First-principles data

Within LDA, the Ruddlesden-Popper phase Sr₂TiO₄ (film orientation: (001), biaxial strain: -1%, space group: I4/mmm, axes: ideal Ruddlesden-Popper cell with a ≤ b) (remark: the same calculation in PBEsol on the r2SCAN+rVV10 structure missed its lab check) is found to have an optical permittivity along a of 5.18, an optical permittivity along b of 5.18 and an optical permittivity along c of 4.83.

Within LDA, anatase TiO₂ co-doped with 2 Sc and 2 Sb on Ti sites per 8 formula units (lowest-energy configuration found, zero stress, space group P2221, axes of the ideal anatase cell with a ≤ b) (remark: the same calculation in PBEsol on the r2SCAN+rVV10 structure missed its lab check) is found to have an optical permittivity along a of 5.16, an optical permittivity along b of 5.16 and an optical permittivity along c of 5.11.

Within GGA-PBEsol, TiO₂ in the rutile structure ((111) film strained 25% of the way to the lattice of SnO2, space group C2, the ideal rutile cell's axes a ≤ b) (remark: the same calculation in PBEsol on the r2SCAN+rVV10 structure missed its lab check; its symmetry isn't settled) is found to have an optical permittivity along a of 7.03, an optical permittivity along b of 7.03 and an optical permittivity along c of 8.69.

Within GGA-PBEsol, perovskite SrTiO₃:Ca (4 Ca_Sr per 8 f.u.) (one quasi-random cell, (001) film clamped to the lattice of SrRuO3, space group Pm, pseudocubic axes a ≤ b) (remark: the same calculation in PBEsol on the r2SCAN+rVV10 structure missed its lab check; for one orientation of the dopants) is found to have an optical permittivity along a of 5.50, an optical permittivity along b of 5.80 and an optical permittivity along c of 6.01.

Within PBEsol on r²SCAN+rVV10 geometries, perovskite BaTiO3 with 2 interstitial H and 1 Ba vacancy in 8 formula units (lowest arrangement found, stress-free, space group P1, pseudocubic axes a ≤ b ≤ c) (remark: this method missed its lab check) is found to have an optical permittivity along a of 5.89, an optical permittivity along b of 5.48 and an optical permittivity along c of 5.42.

Within PBEsol on r²SCAN+rVV10 geometries, the Ruddlesden-Popper phase Ba₃Sn₂O₇ (fully relaxed, space group I4/mmm, axes of the ideal Ruddlesden-Popper cell with a ≤ b) (remark: this method missed its lab check) is found to have an optical permittivity along a of 4.55, an optical permittivity along b of 4.55 and an optical permittivity along c of 4.60.

perovskite-phase SrTiO₃ with 1 yttrium substituted for titanium and 1 hydrogen interstitial for every 4 formula units (most favorable arrangement found, cell and ions relaxed, space group P1, referred to pseudo-cubic axes a ≤ b ≤ c) was studied in LDA (remark: the same calculation in PBEsol on the r2SCAN+rVV10 structure missed its lab check), where its optical permittivity along a equals 5.43, its optical permittivity along b equals 4.99 and its optical permittivity along c equals 4.98.

a (001) superlattice of rutile TiO2 and GeO2 (3 and 3 cation planes in turn, stress-free, space group Amm2, the ideal rutile cell's axes a ≤ b) was studied in LDA (remark: the same calculation in PBEsol on the r2SCAN+rVV10 structure missed its lab check), where its optical permittivity along a equals 5.69, its optical permittivity along b equals 5.69 and its optical permittivity along c equals 6.35.

Within GGA-PBEsol, the perovskite phase of CaZrO₃ (P21/c film in (111) orientation, strained -2% along both in-plane directions, a ≤ b ≤ c in the pseudocubic basis) (remark: the same calculation in PBEsol on the r2SCAN+rVV10 structure missed its lab check) is found to have an optical permittivity along a of 4.62, an optical permittivity along b of 4.72 and an optical permittivity along c of 4.72.

the Ruddlesden-Popper phase Sr₄Ti₃O₁₀ ((001) film at -1% biaxial strain, space group Cmce, the ideal Ruddlesden-Popper cell's axes a ≤ b) was studied in PBEsol on r²SCAN+rVV10 geometries (remark: this method missed its lab check), where its optical permittivity along a equals 5.78, its optical permittivity along b equals 5.78 and its optical permittivity along c equals 5.48.

rutile-structured TiO₂ with 2 yttrium substituted for titanium and 1 missing oxygen atom per 12 formula units (lowest-energy configuration found, zero stress, space group Pm, axes of the ideal rutile cell with a ≤ b) was studied in GGA-PBEsol (remark: the same calculation in PBEsol on the r2SCAN+rVV10 structure missed its lab check; the rutile cell can't hold a distortion that may lower it; its symmetry isn't settled), where its optical permittivity along a equals 5.73, its optical permittivity along b equals 5.73 and its optical permittivity along c equals 6.38.

the perovskite phase of LaScO₃ (P21/m film in (001) orientation, strained -1% along both in-plane directions, a ≤ b in the pseudocubic basis) was studied in LDA (remark: the same calculation in PBEsol on the r2SCAN+rVV10 structure missed its lab check), where its optical permittivity along a equals 5.16, its optical permittivity along b equals 5.01 and its optical permittivity along c equals 5.16.

Within r²SCAN+rVV10, the anatase phase of TiO₂ ((101) epilayer, biaxial strain +1%, SG C2/m, parent anatase axes) (remark: not checked against measurements; from finite fields, so perhaps 2-3% low) is found to have an optical permittivity along a of 6.22, an optical permittivity along b of 6.04 and an optical permittivity along c of 5.74.

rutile TiO2 ((001) film clamped to the lattice of WO2, space group I-4, the ideal rutile cell's axes a ≤ b) was studied in GGA-PBEsol (remark: the same calculation in PBEsol on the r2SCAN+rVV10 structure missed its lab check), where its optical permittivity along a equals 5.58, its optical permittivity along b equals 5.58 and its optical permittivity along c equals 7.66.

Within r²SCAN+rVV10, the Ruddlesden-Popper phase Ba₂HfO₄ (film orientation: (001), biaxial strain: +2%, space group: I4/mmm, axes: ideal Ruddlesden-Popper cell with a ≤ b) (remark: not checked against measurements; functionals give different space groups; from finite fields, so perhaps 2-3% low) is found to have an optical permittivity along a of 4.00, an optical permittivity along b of 4.00 and an optical permittivity along c of 4.17.

rutile-structured TiO₂ with 1 beryllium substituted for titanium and 1 missing oxygen atom per 12 formula units (energetically most favorable arrangement found, stress-free (P1), referred to the ideal rutile cell with a ≤ b) was studied in GGA-PBEsol (remark: the same calculation in PBEsol on the r2SCAN+rVV10 structure missed its lab check), where its optical permittivity along a equals 6.33, its optical permittivity along b equals 6.29 and its optical permittivity along c equals 7.47.